clean Si(001)-2×1, with its top layer of Sb, reaction Sn (adatom) + Sb (top layer) → Sn (top layer) + Sb (adatom) (incorporation of an adatom), 2.36 nm² cell by r2SCAN+rVV10 (remark: includes a rearrangement of the surface) → Hirshfeld charge of the Sn atom (in the top layer) 0.07 e